crystal & space group & method & vibrational Helmholtz free energy at 50 K [meV per atom] & vibrational Helmholtz free energy at 100 K [meV per atom] & vibrational Helmholtz free energy at 200 K [meV per atom] & vibrational Helmholtz free energy at 298 K [meV per atom] & vibrational Helmholtz free energy at 600 K [meV per atom] & vibrational Helmholtz free energy at 1000 K [meV per atom] \\
\hline
CaN₂ & I4/mmm & r2SCAN & 69 & 67 & 57 & 39 & -55 & -234 \\
CaIn₂SnO₆ & R3 & r2SCAN & 62 & 61 & 52 & 35 & -53 & -226 \\
ordered BaI₁.₅Br₀.₅ & C2/m & r2SCAN+rVV10 & 11 & 0.0 & -37 & -87 & -284 & -606 \\
ZrGe & Pnma & r2SCAN & 33 & 30 & 14 & -14 & -140 & -366 \\
CaV₂O₆ & C2/m & r2SCAN & 74 & 73 & 63 & 46 & -39 & -206 \\
FrLaF₄ & Pnma & r2SCAN & 34 & 30 & 11 & -18 & -150 & -383 \\
Ca₅As₄ & Cmce & r2SCAN+rVV10 & 28 & 24 & 5 & -26 & -164 & -406 \\
CuRhSiS₄ & Imma & r2SCAN & 51 & 49 & 39 & 20 & -77 & -264 \\
W5Si3 & I4/mcm & r2SCAN & 41 & 38 & 22 & -3 & -121 & -337 \\
NiRh2F12 & P-1 & r2SCAN+U+rVV10 & 58 & 56 & 45 & 25 & -73 & -259 \\
La2GeI2 & P-3m1 & r2SCAN+rVV10 & 17 & 9 & -21 & -63 & -236 & -526 \\
ordered Zr₀.₅Ti₀.₅S₂ & C2/m & r2SCAN+rVV10 & 41 & 38 & 24 & 0.0 & -115 & -326 \\